Calculated properties

Formula & System & Method & Remark & Result \\
\hline
gaseous Si(O)HBr & name: bromohydridooxosilicon & r2SCAN-D4//ωB97X-D3(BJ) & not checked against measurements & EA_vert 0.40 eV; adiabatic electron affinity (AEA) 1.55 eV; vertical detachment energy (VDE) of the anion 2.54 eV \\
gaseous SbI3 & name: antimony triiodide & r2SCAN-D4//ωB97X-D3(BJ) & not checked against measurements; probably a little low, as the bonds to iodine come out too short & EA_vert 1.10 eV; vertical detachment energy (VDE) of the anion 3.36 eV \\
gaseous RhBr3 & name: rhodium tribromide & CCSD(T)//ωB97X-D3(BJ) & not checked against measurements; a ground state's spin is unsure; spin-contaminated & EA_vert 2.93 eV \\
gaseous SeI2 & name: selenium diiodide & PBE0-D3(BJ)//ωB97X-D3(BJ) & not checked against measurements; probably a little low, as the bonds to iodine come out too short & EA_vert 1.51 eV; vertical detachment energy (VDE) of the anion 3.29 eV \\
gaseous MoCl2I & name: dichloroiodomolybdenum & ωB97M-V//ωB97X-D3(BJ) & not checked against measurements; probably a little low, as the bonds to iodine come out too short & EA_vert 2.07 eV; vertical detachment energy (VDE) of the anion 3.23 eV \\
gaseous SeI & name: selenium monoiodide & PBE0-D3(BJ)//ωB97X-D3(BJ) & not checked against measurements; probably a little low, as the bonds to iodine come out too short & EA_vert 2.28 eV; vertical detachment energy (VDE) of the anion 2.40 eV \\
gaseous VO2 & name: vanadium dioxide & ωB97M-V//ωB97X-D3(BJ) & not checked against measurements; not a one-electron transition, so may not be a spectrum's first strong band & EA_vert 1.85 eV; vertical detachment energy (VDE) of the anion 2.00 eV \\
gaseous SnClI3 & name: chlorotriiodotin & B2GP-PLYP-D3(BJ)//ωB97X-D3(BJ) & not checked against measurements; probably a little low, as the bonds to iodine come out too short & EA_vert 1.72 eV; vertical detachment energy (VDE) of the anion 3.12 eV \\
gaseous Co(EtCp) & name: (ethylcyclopentadienyl)cobalt & CCSD(T)//ωB97X-D3(BJ) & not checked against measurements & EA_vert 0.87 eV; adiabatic electron affinity (AEA) 0.84 eV; vertical detachment energy (VDE) of the anion 0.96 eV \\
gaseous SnFI & name: fluoroiodotin & PBE0-D3(BJ)//ωB97X-D3(BJ) & not checked against measurements; probably a little low, as the bonds to iodine come out too short & EA_vert 1.34 eV; vertical detachment energy (VDE) of the anion 1.63 eV \\
gaseous Pd(O2CH) & name: (formato)palladium & CCSD(T)//ωB97X-D3(BJ) & not checked against measurements; lacks the spin-orbit correction & EA_vert 1.07 eV \\
gaseous AgF2 & name: silver difluoride & CCSD(T)//ωB97X-D3(BJ) & not checked against measurements & EA_vert 4.44 eV; adiabatic electron affinity (AEA) 4.62 eV; vertical detachment energy (VDE) of the anion 4.99 eV \\
gaseous SnF3I & name: trifluoroiodotin & B2GP-PLYP-D3(BJ)//ωB97X-D3(BJ) & not checked against measurements; probably a little low, as the bonds to iodine come out too short & EA_vert 1.49 eV; vertical detachment energy (VDE) of the anion 3.66 eV \\
gaseous WCl5(NH2) & name: amidopentachlorotungsten & B2GP-PLYP-D3(BJ)//ωB97X-D3(BJ) & not checked against measurements; an electronic state is unsure & EA_vert 3.29 eV \\
gaseous MnI2 & name: manganese diiodide & B2GP-PLYP-D3(BJ)//ωB97X-D3(BJ) & not checked against measurements; spin-contaminated; probably a little low, as the bonds to iodine come out too short & EA_vert 1.42 eV; vertical detachment energy (VDE) of the anion 1.43 eV \\
gaseous SiHBr & name: bromosilylene & CCSD(T)//ωB97X-D3(BJ) & not checked against measurements & EA_vert 1.09 eV; adiabatic electron affinity (AEA) 1.29 eV; vertical detachment energy (VDE) of the anion 1.42 eV \\